Simulation summary

formula, space group, case, functional, remark, result
RuCoPtSi6, Imm2, "+1.5% biaxial strain in the (100) plane, other dimensions held", LAK, -, density of states within about 0.2 eV of the Fermi energy 0.183 states/eV per atom; elastic strain energy 7.698 meV/atom; average in-plane stress (tensile positive) 5.792 GPa
FeGa2Te4, P-42m, "+3% biaxial strain in the (001) plane, other dimensions held", r²SCAN, not the ground state, magnetic moment 0.57 μB/atom
Ge3C, P-4m2, -, LDA+SOC, doubtful, density of states within about 0.2 eV of the Fermi energy 0.073 states/eV per atom
Hf2Ti3O10, R-3m, at 10 GPa, PBE, -, V/N 9.6 Å³/atom